methylated amorphous SiO2 (a model of SiOCH), with 2.8 Si-CH3 and 1.4 OH per nm², reaction O-H* + SiHCl3 → O-SiHCl2* + HCl, 1.45 nm² cell by r2SCAN+rVV10 (remark: one patch of a glass that a learned potential made; the slab may have a lower form) => bond distance of the new Si-O bond in the final state 1.61 Å